1. BaCa2PAs (P4mm): DFT-HSE06 computed band gap 2.34 eV
2. rhombohedral InB3Sb4 (R3m, no. 160), at p = 10 GPa: DFT-r2SCAN computed band gap 0.00 eV